First-principles data

| Crystal | Space group | Case | Functional | Result |
|---|---|---|---|---|
| Ru2MoAl | P4/mmm | 99Ru Mössbauer spectrum | DFT (r2SCAN) | δ(Ru) relative to metallic Ru -0.16 mm/s; Ru Mössbauer quadrupole coupling constant e²qQ 0.21 mm/s; electric field gradient V_zz at Ru 2.73 ×10²¹ V/m²; η_Q(Ru) 0.00 |
| Cu4Y2GeSi3 | P-4m2 | - | DFT (r2SCAN) | Y 4d PDOS per atom integrated over occupied states 2.3; Y 4d-band center vs. E_F (occupied states) -2.87 eV; Cu 3d PDOS per atom integrated over occupied states 9.7; Cu 3d-band center vs. E_F (occupied states) -3.95 eV; Ge 4s PDOS per atom integrated over occupied states 1.5; Ge 4s-band center vs. E_F (occupied states) -9.11 eV |
| ZnTiHf | P4/mmm | - | DFT (r2SCAN) | N(E_F) including spin-orbit coupling 0.77 per eV per atom; cohesion energy calculated with SO coupling 4.22 eV/atom |
| ThTl2TeO6 | Fm-3m | - | hybrid DFT (HSE06) | theoretical energy gap 3.4 eV |